Calculated properties

| crystal | space group | theory | result |
|---|---|---|---|
| orthorhombic Cd2GeAs4(101)/cubic ZnS(100) | - | r2SCAN+rVV10 | ideal work of separation (W_sep) 0.580 J m-2; closest atomic contact across the interface 2.43 Å; dipole-induced potential shift at the interface -0.314 eV |
| cubic YP(100)/cubic TaN(100) | - | r2SCAN+rVV10 | ideal work of separation (W_sep) 1.46 J m-2; closest atomic contact across the interface 2.42 Å; work function difference (film minus the substrate) 0.929 eV |
| film of Sn(100) on CaO(001) (rock salt type) | - | r2SCAN+rVV10 with HSE06 band edges | ΦBn 2.53 eV |
| DyCu2Al5 | Immm | r²SCAN | first-stage gravimetric Mg uptake capacity 2.3 % |